At the rev-vdW-DF2//r2SCAN+rVV10 level, the etch step (*O)2SiF2 + HF(g) + HF(g) → (*O)SiF3 + *OH + HF(g) (HF breaking the Si-O back bond, with a second HF as the proton's relay; once the site has reacted with 1 HF) on OH-terminated α-cristobalite SiO2(101) (4.9 single silanols/nm²) (1.63 nm² surface cell) (remark: not checked against measurements) shows a co-adsorption energy of both molecules before reaction (negative if bound) of -1.30 eV, a reaction energy (from the separated reactants to the separated products) of -0.30 eV, a reaction energy (from the separated reactants to the separated products, at the best site found) of -0.44 eV, a reaction energy (from the separated reactants to the adsorbed products, before desorption) of -0.78 eV and a desorption energy of the gaseous product of 0.48 eV.

At the ωB97M-V//r2SCAN+rVV10 with a CCSD(T) cluster correction level, the etch step (*Si)2(*SiH)SiH + HF(g) + H2O(g) → (*Si)(*SiH)SiHF + *SiH + H2O(g) (HF breaking the Si-Si back bond, with H2O as the proton's relay) on Si(100) 2×1 with both atoms of every dimer bearing one H (1.18 nm² surface cell) (remark: not checked against measurements) shows a co-adsorption energy of both molecules before reaction (negative if bound) of -0.68 eV, a reaction energy (from the separated reactants to the separated products) of -0.42 eV, a reaction energy (from the separated reactants to the adsorbed products, before desorption) of -0.77 eV and a desorption energy of the gaseous product of 0.35 eV.